First-principles data

1. In-Ga-Zn oxide (amorphous, 1:4:1 metal atomic ratio), O atom (bonded to 2 Ga and 1 Zn; 3.79 Å from the defect) at an O vacancy (charge 0; the missing O was bonded to 3 Ga; nearest metals Ga at 1.2 Å, Ga at 1.7 Å, Ga at 3.0 Å, Zn at 3.1 Å and Ga at 3.5 Å): LAK on r2SCAN geometries (remark: such values missed their lab check; a learned potential made the glass) quadrupole coupling C_Q of ¹⁷O 4.82 MHz
2. one Sc atom on free-standing monolayer 1H-WS2 with a vacancy of one W and all its six S neighbours: rev-vdW-DF2 on r2SCAN+rVV10 geometries (remark: the same calculation in r2SCAN+rVV10 missed its lab check; the empty opening is metastable) binding energy (at its deepest site, against the free atom, positive if bound) 7.45 eV, energy relative to the free atom (at the transition state for passing through) -7.17 eV, energy relative to an adatom on the pristine sheet (at its deepest site) -5.64 eV, energy relative to an adatom on the pristine sheet (at the transition state for passing through) -5.36 eV